Task: estimate the HSE06 result for Ga3Al3As5Sb [P3m1, #156] (+1% (0001) biaxial strain).
Answer: theoretical smallest direct gap 0.625 eV

Q: What does HSE06 give for a sheet of CaCdCl4 (+3% uniaxial strain in its plane, at right angles to a shortest lattice vector)?
A: The theoretical smallest direct gap is 5.475 eV.

Q: What does PBEsol0 give for zinc blende GaAs?
A: The theoretical smallest direct gap is 1.498 eV.
Experiment gives it a band gap of 1.4 eV (300 K).

Task: estimate the PBE0 result for GeSi3O8 [C2/m].
Answer: theoretical smallest direct gap 6.335 eV